isolated neutral Ca–Nb diatomic system, most stable electronic state found, E = 0 for the dissociated atoms; scalar-relativistic LDA (remark: not checked against measurements); interaction energy (2 Å apart): -0.170 eV; interaction energy (2.2 Å apart): -1.149 eV; interaction energy (2.4 Å apart): -1.636 eV